Calculated properties

EAM (force field) gives PtCoCu2 (R3m, rhombohedral) a lowest zone-center optical phonon frequency (negative if imaginary) of 60.86 cm^-1.
MACE-MPA-0 (machine-learned potential) gives IrPtCuAl3 (P4mm, tetragonal) a lowest zone-center optical phonon frequency (negative if imaginary) of 63.50 cm^-1.